First-principles data

La-Ga-Al compound LaGa3Al (space group I4mm), (1 0 0) slab, 6.7 Å thick by HSE (remark: doubtful: it includes the strain energy of another functional's geometry) => specific surface energy 0.69 J/m2
ordered ZnS0.25Se0.5Te0.25(11-20) surface (space group R3m), 6.0 Å thick by r²SCAN => specific surface energy 0.38 J/m2
BaCu2Sb2 (space group P4/nmm), (100) surface, 4.6 Å film by PET-MAD-S 1.6 (machine-learned potential) => specific surface energy 0.63 J/m2
Ge2Mn3SiZr3(10-10) surface (space group P-62m), 5.7 Å thick by GGA-PBEsol => specific surface energy 2.35 J/m2
Sc-Rh compound ScRh3 (space group Pm-3m), (1 1 1) slab, 4.5 Å thick by HSE (remark: doubtful: it includes the strain energy of another functional's geometry) => specific surface energy 2.07 J/m2
Al3Au2NiSc2Zr(0 1 0) surface (space group Amm2), 18.7 Å thick by MS1 (remark: doubtful: it includes the strain energy of another functional's geometry) => specific surface energy 1.73 J/m2
platinum arsenide PtAs (space group P63/mmc), (10-10) slab, 10.1 Å thick by r²SCAN => specific surface energy 0.64 J/m2
Fe-Pt-Au compound Fe2PtAu (space group P4/mmm), (1 1 0) slab, 7.6 Å thick by DFT-LDA (remark: doubtful: it includes the strain energy of another functional's geometry) => specific surface energy 2.29 J/m2
Ba-Au compound BaAu5 (space group P6/mmm), (10-10) slab, 16.0 Å thick by r²SCAN+rVV10 (remark: doubtful: it includes the strain energy of another functional's geometry) => specific surface energy 1.20 J/m2
tantalum vanadium nitride TaV2N (space group C2/m), (0 1 0) slab, 4.4 Å thick by PET-OMat-S (machine-learned potential) => specific surface energy 2.16 J/m2
ordered InP0.5As0.25Sb0.25(11-20) surface (space group P3m1), 6.4 Å thick by r²SCAN => specific surface energy 0.52 J/m2
MnFe3Ni (space group I4mm), (110) surface, 7.9 Å film by PET-OMat-S (machine-learned potential) => specific surface energy 2.24 J/m2
Na6AsBi (space group P-6m2), (11-20) surface, 5.2 Å film by r²SCAN => specific surface energy 0.31 J/m2
PtAu3 (space group I4/mmm), (100) surface, 4.1 Å film by EAM (force field) => specific surface energy 0.56 J/m2
Zr-V-Ag compound ZrVAg (space group P4/nmm), (1 0 1) slab, 11.8 Å thick by HSE (remark: doubtful: it includes the strain energy of another functional's geometry) => specific surface energy 1.69 J/m2
Pd-Ag-Ga compound Pd8AgGa2 (space group C2/m), (1 1 0) slab, 3.8 Å thick by HSE (remark: doubtful: it includes the strain energy of another functional's geometry) => specific surface energy 1.43 J/m2
MgLaAg2 (space group P63/mmc), (10-10) surface, 8.3 Å film by TM (remark: doubtful: it includes the strain energy of another functional's geometry) => specific surface energy 1.28 J/m2
ordered In0.6Ga0.4P0.8Sb0.2(0 1 0) surface (space group Cm), 4.1 Å thick by r²SCAN+D3(BJ)-ATM (remark: doubtful: it includes the strain energy of another functional's geometry) => specific surface energy 0.65 J/m2
Sr-Ir-Zn compound SrIrZn2 (space group P63/mmc), (10-10) slab, 7.4 Å thick by SevenNet-l3i5 (machine-learned potential) => specific surface energy 0.75 J/m2
Nb-Rh-Al compound NbRh2Al3 (space group P4/mmm), (1 1 0) slab, 8.3 Å thick by GGA-PBEsol => specific surface energy 2.10 J/m2
zinc lead fluoride ZnPbF6 (space group R-3), (10-10) slab, 4.6 Å thick by HSE (remark: doubtful: it includes the strain energy of another functional's geometry) => specific surface energy 0.50 J/m2
Ba3LaS4 (space group P2/c), (010) surface, 8.7 Å film by GGA-PBEsol => specific surface energy 0.68 J/m2
ordered Mg0.5Hg0.5Te(1 0 0) surface (space group Pmn21), 6.9 Å thick by r²SCAN => specific surface energy 0.28 J/m2
Cr-Ni compound CrNi5 (space group P4/mmm), (1 0 1) slab, 9.5 Å thick by DFT-LDA (remark: doubtful: it includes the strain energy of another functional's geometry) => specific surface energy 3.22 J/m2
ordered Mg0.5Cd0.5S0.5Se0.5(1 1 0) surface (space group Pmn21), 10.8 Å thick by r²SCAN+D3(BJ) => specific surface energy 0.57 J/m2
As2BIn3Sb2(0 1 0) surface (space group Cm), 6.3 Å thick by MACE-MPA-0+D3(BJ) (machine-learned potential) => specific surface energy 0.59 J/m2
Al4AsN2P(11-20) surface (space group P3m1), 7.0 Å thick by DFT-LDA (remark: doubtful: it includes the strain energy of another functional's geometry) => specific surface energy 0.49 J/m2
Heusler AlNi2Ti(1 1 0) surface, 6.2 Å thick by r²SCAN+rVV10 (remark: doubtful: it includes the strain energy of another functional's geometry) => specific surface energy 2.20 J/m2
Sr-La-Sn compound SrLa2Sn2 (space group P4/mbm), (1 0 0) slab, 4.5 Å thick by DFT-LDA (remark: doubtful: it includes the strain energy of another functional's geometry) => specific surface energy 0.96 J/m2
potassium indium selenide KInSe (space group Cmcm), (1 0 0) slab, 12.1 Å thick by r²SCAN => specific surface energy 0.58 J/m2
copper bismuth selenide Cu3BiSe4 (space group Pmn21), (0 1 0) slab, 13.7 Å thick by GGA-PBEsol => specific surface energy 0.33 J/m2
In3GaAl2N6 (space group C2), (100) surface, 5.0 Å film by r²SCAN+D3(BJ) => specific surface energy 2.16 J/m2